Calculated properties

Within ωB97X-D3(BJ), the activated complex in the gas-phase protolytic reaction between SiCl$_4$ and N$_2$H$_4$ that yields SiCl$_3$NHNH$_2$ and HCl (singlet pathway) is found to have an imaginary-mode wavenumber (magnitude) of 190 cm^-1 and a net charge of the first reactant fragment from Hirshfeld population analysis of -0.30 e. the transition state of the gas-phase reaction Si(CH3)3(OCH3) + Si(OH)(NH2)3 → Si(CH3)3(OSi(NH2)3) + CH3OH (singlet path; second reactant: a molecular model of a silanol on nitride; surface modeled: silicon nitride) was studied in ωB97X-D3(BJ), where its imaginary-mode wavenumber (magnitude) equals 390 cm^-1 and its net charge of the first reactant fragment from Hirshfeld population analysis equals 0.08 e.